compound & space group & functional & magnetic moment [Bohr magnetons per atom] \\
\hline
Li$_2$Ag$_6$Al & P4$_2$/mnm & r2SCAN meta-GGA & 0.00 \\
Zr$_7$NbN$_8$ & Fm$\bar{3}$m & r2SCAN meta-GGA & 0.00 \\
SrLaNi8B2 & P6/mmm & r2SCAN meta-GGA & 0.00 \\
Cu4TeS3 & Pmn21 & r2SCAN meta-GGA & 0.00 \\
AgPdO2 & P2/m & r2SCAN meta-GGA & 0.00 \\
Na$_3$Mg$_2$SbO$_6$ & C2/m & HSE06 hybrid DFT & 0.00 \\
Hf$_3$Te & I$\bar{4}$ & r2SCAN+rVV10 & 0.00 \\
Ca$_2$Ni$_3$Si$_5$ & Ibam & r2SCAN meta-GGA & 0.00 \\